Calculated properties

Calculations on a C atom (bonded to 3 H and In; one of 2 alike) of intact adsorbed InMe2Cl on (101)-oriented α-cristobalite SiO2 with a single-silanol surface concentration of 4.9 × 10¹⁴ cm⁻² (areal coverage of 0.61 per square nanometer) with HSE06 ΔSCF on r2SCAN+rVV10 geometries (remark: not checked against measurements) yield a core-level C 1s binding-energy shift (relative to C bonded to 3 H and In in gaseous InMe2Cl) of -0.73 eV. Calculations on a P-on-In antisite defect neighboring a Mg-for-In substitution (PIn–MgIn) in zinc-blende InP (charge state +1, Cs symmetry) with HSE06 at r2SCAN's lattice (remark: further local modes may be missing) yield a mean P–P distance (defect P to 4 neighbours, 64-site cell, 1 k-point) of 2.258 Å and a mean bond length d_Mg–P from the defect Mg to its 3 nearest P atoms (64-atom host supercell, 1×1×1 k-mesh) of 2.518 Å.